Computed values

With HSE06, we obtain for substitutional scandium on the titanium site in anatase titanium dioxide (charge 0, spin 1/2, about C2v symmetry, nucleus: O with 2 Ti at 2.09 Å and 1 Sc at 2.24 Å, with the most spin) (remark: a lower, rearranged state exists) a net p spin on the atom (in its PAW sphere) of 0.702 electrons.
With RPBE//rev-vdW-DF2, we obtain for the reaction Ti(CH3)Cl2* → TiCl2* + CH3* on N/Ti-terminated TiN(100) an activation barrier from the adsorbed reactant of 1.27 eV.